Calculated properties

Compound & Case & Functional & Remark & QTAIM charge of the attacked La center [e] & Bader charge q(O) of the leaving atom [e] \\
\hline
amorphous phase of LaAlO$_3$ & reaction La-O + HBr → La-Br + H-O of one molecule with one La-O bond, one representative bond (d = 2.67 Å), attacked La with 7 O neighbours, leaving O with 1 Al and 3 La neighbours at 100°, 102°, 103° to the bond, no molecule present & r2SCAN+rVV10 & a learned potential made the glass & 2.15 & -1.54 \\